DFT results

formula & system & method & length of the shortest adsorbate-to-surface O-Hf bond [angstrom] & largest Δd(O-H) on adsorption [angstrom] \\
\hline
OH adsorbate on a bare m-HfO2(-111) slab & molecularly adsorbed at 0.76 per nm² & r2SCAN+rVV10 & 2.15 & -0.009 \\